First-principles data

sX-LDA run on AcCsSSe(11-20) surface in R3m, slab thickness = 8.9 Å finished: calculated smallest direct gap = 2.723 eV
HSEsol+SOC run on TiGeTe6 in C2/m, atomically thin sheet, number of layers: 2 finished: calculated smallest direct gap = 0.571 eV
HSE06 hybrid DFT run on In2GaP2Sb in Imm2, (010) surface, 18.8 Å film finished: calculated smallest direct gap = 1.260 eV
HSE06 hybrid DFT run on NaSr3Sb2H in Immm, (100) surface, 9.4 Å film finished: calculated smallest direct gap = 0.595 eV
GGA-PBEsol run on RbSbF3Br in P-1 finished: calculated smallest direct gap = 3.845 eV
GW (G0W0 from r²SCAN) run on MgSrGe in Pnma finished: calculated smallest direct gap = 0.416 eV
r2SCAN meta-GGA run on Al2SrAs2 in P63/mmc finished: calculated smallest direct gap = 1.209 eV
rev-vdW-DF2 run on La2SeF2Cl2 in R-3m, sheet, 2 layers finished: calculated smallest direct gap = 2.696 eV
r2SCAN meta-GGA run on ordered Cs0.5Li0.5CuBr2(0 0 1) surface in I222, slab thickness = 13.5 Å finished: calculated smallest direct gap = 2.766 eV
HISS run on K2CdGeO4 in I-4, (100) surface, 14.7 Å film finished: calculated smallest direct gap = 4.502 eV
DFT-LDA run on barium zinc oxysulfide(11-20) surface in P3m1, slab thickness = 8.0 Å finished: calculated smallest direct gap = 2.295 eV
HSE06 hybrid DFT run on MgRb2HF3(1 0 0) surface in Immm, slab thickness = 4.0 Å finished: calculated smallest direct gap = 4.782 eV